Simulation summary

- initially bare amorphous HfO2, after replacing 10.0 O per nm² by 2 F each, reaction O(surface) + 2 HF(g) → 2 F(surface) + H2O(g), 1.20 nm² cell: rev-vdW-DF2//r2SCAN+rVV10 (remark: not checked against measurements; a rebuilt layer, which a real surface needn't reach; one patch of a glass that a learned potential made; the slab may be too thin) average reaction energy from zero to this coverage -1.55 eV, mean ΔE_rxn from 7.5 nm⁻² up to this coverage -1.13 eV
- F-covered Al(111) at a coverage of 29.0 F atoms/nm², starting from the clean surface, reaction HF(g) → F(surface) + 1/2 H2(g), 0.83 nm² slab cell: rev-vdW-DF2//r2SCAN+rVV10 (remark: r2SCAN+rVV10 missed its lab check; a rebuilt layer, which a real surface needn't reach) average reaction energy from zero to this coverage -1.97 eV
- F-covered Cu(111) at a coverage of 27.3 F atoms/nm², starting from the clean surface, reaction F(g) → F(surface), 0.66 nm² slab cell: RPBE//r2SCAN+rVV10 (remark: r2SCAN+rVV10 missed its lab check; a rebuilt layer, which a real surface needn't reach) average reaction energy from zero to this coverage -3.17 eV
- F-capped α-cristobalite SiO2 (101) facet (4.9 F per nm²) further modified by swapping out single O atoms for 2 F each at a density of 1.8 swaps per nm², reaction O(surface) + F2(g) → 2 F(surface) + 1/2 O2(g), 1.63 nm² slab cell: rev-vdW-DF2//r2SCAN+rVV10 (remark: not checked against measurements) average reaction energy from zero to this coverage -3.64 eV
- Cl-covered Ru(0001) at a coverage of 4.0 Cl atoms/nm², starting from the clean surface, reaction Cl(g) → Cl(surface), 0.76 nm² slab cell: r2SCAN+rVV10 (remark: this method missed its lab check) average reaction energy from zero to this coverage -4.14 eV
- Cl/Si(100), coverage 3.4 Cl nm⁻², adsorbed on the clean p(2×2) buckled-dimer reconstruction, reaction HCl(g) → Cl(surface) + 1/2 H2(g), 1.18 nm² slab cell: RPBE//r2SCAN+rVV10 (remark: r2SCAN+rVV10 missed its lab check on metals) average reaction energy from zero to this coverage -1.46 eV
- initially bare Mo(100), after adsorbing 5.1 Cl per nm², reaction 1/2 Cl2(g) → Cl(surface), 0.79 nm² cell: rev-vdW-DF2//r2SCAN+rVV10 (remark: r2SCAN+rVV10 missed its lab check; a rebuilt layer, which a real surface needn't reach; r2SCAN+rVV10's magnetism here may be an artefact) average reaction energy from zero to this coverage -3.16 eV, mean ΔE_rxn from 2.5 nm⁻² up to this coverage -3.14 eV
- Cl/Ge(100), coverage 1.6 Cl nm⁻², adsorbed on the clean p(2×2) buckled-dimer reconstruction, reaction HCl(g) → Cl(surface) + 1/2 H2(g), 1.28 nm² slab cell: RPBE//r2SCAN+rVV10 (remark: r2SCAN+rVV10 missed its lab check on metals) average reaction energy from zero to this coverage -0.92 eV
- rearranged bare β-Ga2O3(010) after 2-for-1 replacement of oxygen by bromine (0.7 O replaced per nm²), reaction O(surface) + Br2(g) → 2 Br(surface) + 1/2 O2(g), 1.37 nm² slab cell: HSE06//r2SCAN+rVV10 (remark: not checked against measurements; a rebuilt layer, which a real surface needn't reach) average reaction energy from zero to this coverage -1.58 eV